compound  symmetry  theory  remark  energy of mixing from ZrMoGe and TiMoGe in the Pnma structure [meV/atom]
monoclinic Zr$_3$TiMo$_4$Ge$_4$  Pm  mBEEF  doubtful: it includes the strain energy of another functional's geometry  7.739